Computed values

* SnO2 (P42/mnm) at a substitutional Zr doping level of 5.7×10²⁰/cm³ (2.08% of Sn positions), periodic charge-neutral doping, pristine r2SCAN lattice constants, SOC not included: TASK on r2SCAN geometries (remark: not checked against measurements) mean energy of the lowest Zr d level in the conduction band (above the valence band edge) 5.25 eV, bottom of the lowest Zr d level in the conduction band (above the valence band edge) 5.08 eV, top of the lowest Zr d level in the conduction band (above the valence band edge) 5.37 eV, filling of the lowest Zr d level in the conduction band 0.0 %, share on Zr of the lowest Zr d level in the conduction band 49 %
* Zr-doped InGaZnO4 (R3m, 25% of Zn sites substituted, 3.1×10²¹ cm⁻³), crystal with separate Ga and Zn layers, neutral dopants in a periodic supercell, undoped r2SCAN lattice parameters, without SOC: LAK on r2SCAN geometries (remark: not checked against measurements; the valence band edge is ill-defined) mean energy of the lowest Zr d level in the conduction band (above the valence band edge) 4.76 eV, bottom of the lowest Zr d level in the conduction band (above the valence band edge) 4.60 eV, top of the lowest Zr d level in the conduction band (above the valence band edge) 4.80 eV, filling of the lowest Zr d level in the conduction band 0.0 %, share on Zr of the lowest Zr d level in the conduction band 60 %